Calculated properties

CsTiSe2 in C2/c (under biaxial strain of -1% in the (100) plane) was studied in r2SCAN (remark: doubtful), where its hole effective mass (harmonic mean over directions) equals 4.077 mₑ.
NaLiScSbS4 in P2/m was studied in PBEsol, where its volume per atom equals 19.8 Å³ per atom.
C6H8FNS2 in P4_1 was studied in r2SCAN+D3(BJ), where its volume per atom equals 9.7 Å³ per atom.
Within PBEsol, Pd5Ag2Se in I4mm (remark: without LO-TO splitting) is found to have a maximum zone-center phonon frequency (no LO-TO splitting) of 243 cm^-1.
Y4BiS3 in I4/mmm was studied in PET-OMat-S (machine-learned potential), where its formation energy per atom equals -1.60 eV atom⁻¹.
Within WC, InCuAl2O4 in P-6m2 is found to have a volume per atom of 10.9 Å³ per atom.
Within r2SCAN, AlGaS2Se in Cm is found to have a formation energy per atom of -0.96 eV atom⁻¹.
VFeIrNi in Pmmm was studied in PBEsol (remark: doubtful), where its cell parameter a equals 3.592 angstrom, its unit-cell edge length b equals 3.646 angstrom, its cell length c equals 3.650 angstrom, its crystal density equals 12.43 g/cm³, its mean nearest-neighbor separation equals 2.559 angstrom and its distance from vanadium to the closest atom in its first coordination shell equals 2.559 angstrom.